PBE+D3(BJ) predicts that the (110) surface of monoclinic gallium sesquioxide (9.0 Å film) has an ionisation energy of 6.77 eV.

DFT (PBE) predicts that the (001) surface of monoclinic GeSiO4 in P21/c (7.0 Å film) has an ionisation energy of 7.20 eV.